DFT results

hybrid DFT (HSE06) predicts that W2Mo2NbCrC6 (Cm) (-3.6% biaxial (001) strain at constant perpendicular cell length) has a DOS within ~0.4 eV of EF of 0.220 states/eV per atom, an energy difference ΔE with respect to the unstrained lattice of 84.34 meV/atom and an average of the two in-plane principal stresses (tension taken as positive) of -40.45 GPa.

HISS gives Sr6AlGaO2 (P4/mmm) (P4/mmm chemical order, 67% hetero-pairs) a theoretical band-gap energy of 0.0 eV.